First-principles data

## cubic Li2S (111)/trigonal SrSb2O6 (11-20) interface
r²SCAN+rVV10 results
work of separation W_sep: 0.83 J m-2
shortest interatomic distance across the interface: 1.82 angstrom
interface dipole Δ: -1.40 eV

## cubic FeNi3 (110)/cubic PbS (110) interface
r²SCAN+rVV10 results
remark: this method failed a lab check: work of separation
work of separation W_sep: 2.09 J m-2

## F-43m GaAs(110) on P-4m2 AlGaAs2(100) [zincblende (110)], fit 3
r²SCAN+rVV10 results
remark: this method missed its lab check
valence band offset (film relative to the substrate): 0.25 eV
conduction band offset (film relative to the substrate): -0.20 eV
experiment: the interface of GaAs with Al0.5Ga0.5As: valence band offset = 0.21 eV (in size, optical)

## monoclinic CoGe (110)/bcc Nb (111) interface
r²SCAN+rVV10 results
work of separation W_sep: 4.28 J m-2
shortest interatomic distance across the interface: 2.46 angstrom
work function of the film minus that of the substrate: 1.04 eV

## ZrSiO4 (101)/Re (0001) interface
r²SCAN+rVV10 results
equilibrium interfacial distance d0: 2.31 angstrom

## FeSn–3C-SiC (100) interface
r²SCAN with HSE06 band edges results
remark: this method failed its lab check
Schottky barrier to the conduction band: 0.39 eV
Schottky barrier to the valence band: 1.83 eV

## P-4m2 HgCdTe2(100) [zincblende (110)] on Pnma SrHfO3(001)
r²SCAN+rVV10 with HSE06 band edges results
valence band offset (film relative to the substrate): 2.86 eV
conduction band offset (film relative to the substrate): -2.45 eV

## YF3 (001)/CuPd (110) interface
r²SCAN+rVV10 results
equilibrium interfacial distance d0: 2.16 angstrom

## P-3m1 CaMg2N2(0001) on F-43m BN(110)
r²SCAN+rVV10 results
work of separation W_sep: 0.84 J m-2
shortest interatomic distance across the interface: 1.45 angstrom
interface dipole Δ: -1.61 eV

## Zr5Si3–CdSe (000-1) interface
r²SCAN with HSE06 band edges results
remark: this method failed a lab check: a barrier's change between two contacts on one III–V crystal; this method failed a lab check: a barrier's change between two nitrides or other such compounds on Si or Ge
Schottky barrier to the conduction band: 0.34 eV
Schottky barrier to the valence band: 1.08 eV

## Fm-3m Na2O(111) on P63/mmc WSe2(0001)
r²SCAN+rVV10 with HSE06 band edges results
valence band offset (film relative to the substrate): 0.29 eV
conduction band offset (film relative to the substrate): 2.47 eV

## F-43m InAs(110) on Fd-3m Ca2Ta2O7(110)
r²SCAN+rVV10 with HSE06 band edges results
valence band offset (film relative to the substrate): 2.35 eV
conduction band offset (film relative to the substrate): -1.07 eV